DFT results

DFT-r2SCAN run on L12 AuCu3(1 1 1) in No. 221 finished: adsorption energy of F by r2SCAN = -0.395 eV
DFT-r2SCAN run on Zr2InC MAX phase in P63/mmc, (10-10) surface, slab: large finished: adsorption energy of F by r2SCAN = -2.328 eV
DFT-r2SCAN run on InTi2N MAX phase(10-10) finished: adsorption energy of F by r2SCAN = -1.939 eV
DFT-r2SCAN run on TaMgN2(0 0 1) in No. 141 finished: adsorption energy of F by r2SCAN = -2.023 eV
DFT-r2SCAN run on Ta2TiB2(0 0 1) in No. 127, slab: large finished: adsorption energy of F by r2SCAN = -2.576 eV
DFT-r2SCAN run on Sn2PdNi(0 1 1) in No. 11, slab: large finished: adsorption energy of F by r2SCAN = -0.654 eV
DFT-r2SCAN run on CuTi5Sb3(10-10) in No. 193 finished: adsorption energy of F by r2SCAN = -2.522 eV
DFT-r2SCAN run on Cu4Ca3(1 0 0) in No. 71, slab: large finished: adsorption energy of F by r2SCAN = -3.022 eV
DFT-r2SCAN run on Nb7Ti(1 1 0) in No. 229, slab: large finished: adsorption energy of F by r2SCAN = -2.409 eV
DFT-r2SCAN run on Al2FeU(1 1 2) in No. 63 finished: adsorption energy of F by r2SCAN = -2.131 eV
DFT-r2SCAN run on Hf2CN in R-3m, (10-14) surface, slab: large finished: adsorption energy of F by r2SCAN = -2.033 eV
DFT-r2SCAN run on SnNb2C MAX phase(0001), slab: large finished: adsorption energy of F by r2SCAN = -2.352 eV
DFT-r2SCAN run on TiHf2N3(1 1 0) in No. 139, slab: large finished: adsorption energy of F by r2SCAN = -2.739 eV
DFT-r2SCAN run on GaCu3 in No. 194 finished: adsorption energy of F by r2SCAN = -0.383 eV
DFT-r2SCAN run on Zr6CoAs2 in P-62m finished: adsorption energy of F by r2SCAN = -3.105 eV
DFT-r2SCAN run on AlCo6Mn5(0 1 0) in No. 65 finished: adsorption energy of F by r2SCAN = -1.355 eV
DFT-r2SCAN run on CdNi2Tb2(0 1 0) in No. 65 finished: adsorption energy of F by r2SCAN = -2.697 eV
DFT-r2SCAN run on CoIn3 in P42/mnm, (111) surface finished: adsorption energy of F by r2SCAN = -0.784 eV
DFT-r2SCAN run on Nb4O5(2 0 1) in No. 137 finished: adsorption energy of F by r2SCAN = -2.279 eV
DFT-r2SCAN run on ReTaSi(2 1 0) in No. 62 finished: adsorption energy of F by r2SCAN = -1.642 eV
DFT-r2SCAN run on TiHfN(01-11) in No. 156, slab: large finished: adsorption energy of F by r2SCAN = -3.185 eV
DFT-r2SCAN run on Zr8C4O3 in No. 12 finished: adsorption energy of F by r2SCAN = -2.563 eV
DFT-r2SCAN run on GaHf2C(0001) in No. 194 finished: adsorption energy of F by r2SCAN = -3.314 eV
DFT-r2SCAN run on Ni2TiIn in Fm-3m, (110) surface finished: adsorption energy of F by r2SCAN = -1.869 eV